tetragonal RbClF [I4/mmm]
functional: B1WC
calculated minimum direct band gap: 4.748 eV

tetragonal RuCoNiAl3 [P4mm]
functional: LAK
calculated bandgap: 0.00 eV

tetragonal In2SbSe [P4/mmm]
functional: PET-OMAD-S (machine-learned potential)
formation energy per atom: -0.25 eV per atom

HfTi3C2N2 [Pmmm]
functional: HSE12
calculated bandgap: 0.00 eV